We ran DFT-PBEsol on Pd4SiGe3 in Pm (on the lattice of Ni4SiGe3) and found that its nearest-neighbor distance averaged over all atoms is 2.364 Å and its ⟨d⟩ from the Pd site to its 10 NNs is 2.531 Å.
When SnGeSeTe in Amm2 (-2.25% biaxial strain in the (001) plane, other dimensions held) is calculated with DFT-PBEsol, the strain energy is 14.37 meV atom⁻¹ and the mean biaxial stress (tension positive) is -4.027 GPa.
When MgInP2C2 in No. 25 (at the lattice parameters of MgInB2C2) is calculated with DFT (LDA), the near-Fermi-level density of states (DOS, window half-width ≈ 0.2 eV) is 0.410 states/eV per atom.
We ran DFT (r2SCAN) on LaY5Al2O12 in Cm and found that its average volume per atom is 13 Å3/atom.
We ran revPBE on Bi2O2Se in I4/mmm (-4.5% uniaxial strain along [001]) and found that its calculated min. direct gap is 1.370 eV.
We ran PBE+U on EuRh6GeSi3 in P-6m2 and found that its average volume per atom is 15 Å3/atom.
We ran r2SCAN+rVV10 on CdHgSTe in No. 156 (biaxially strained by -2% in the (0001) plane) and found that its strain energy is 6.214 meV atom⁻¹ and its mean biaxial stress (tension positive) is -1.599 GPa.
When RbNiSn3O8 in Cm is calculated with PBE+U, the magnetization M is 0.1 Bohr magnetons per atom.